We ran DFT-r2SCAN on Zn4Mg16Nd3Ca3Li3 (R3m) and found that its V/N is 23.6 Å³/atom.
When HfRu2Si2 (I4/mmm) is calculated with DFT-r2SCAN, the V/N is 15.3 Å³/atom.